First-principles data

As measured, TiO2 (rutile, P42/mnm) has a formation enthalpy of -945 kJ/mol (298.15 K). We ran r²SCAN on TiO₂ (I-42d, No. 122) and found that its formation energy is -3.17 eV/atom.

We ran r²SCAN on Al₁₂W₅O₃₃ (R-3c, No. 167) and found that its net magnetic moment is 0.00 μB/atom.

We ran r2SCAN+rVV10 on BiSb2Se5 (C2/m) and found that its density is 5.97 g/cm³, its energy above competing phases is 53 meV/atom and its cohesive energy is 2.97 eV/atom.

We ran r²SCAN on ZrNbF₆ (Fm-3m, No. 225) and found that its shear modulus is 22 GPa and its Young's modulus is 61 GPa.

When MgSnBi₂ (P2/m, No. 10) is calculated with r2SCAN+rVV10, the net magnetic moment is 0.00 μB/atom.

When YVCo₃ (P4/nmm, No. 129) is calculated with r²SCAN, the computed band gap is 0.00 eV.

When FePd2Al4 (R-3m) is calculated with r²SCAN, the net magnetic moment is 0.00 μB/atom.

When Ga₃As₂P (Imm2, No. 44) (light: lamp, lifetime: 1, gap: HSE06, bands: semilocal) is calculated with AMSET (on r2SCAN's bands), the mobility of electrons in the cell is 4722.3 cm²/(V s) and the mobility of holes in the cell is 384.2 cm²/(V s).

We ran r2SCAN+rVV10 on ScMoSbO₆ (P-1, No. 2) and found that its computed least direct gap is 2.79 eV.

We ran r²SCAN on Ba₂Ti₂Te₅ (P-1, No. 2) and found that its volume is 33.8 Å³/atom.

We ran r2SCAN+rVV10 on GeSbAsSe5 (Pnn2) and found that its density is 5.07 g/cm³, its energy above competing phases is 19 meV/atom and its cohesive energy is 3.15 eV/atom.

We ran r²SCAN on NiTh₄N₄ (P4/nmm, No. 129) and found that its shear modulus is 77 GPa and its Young's modulus is 201 GPa.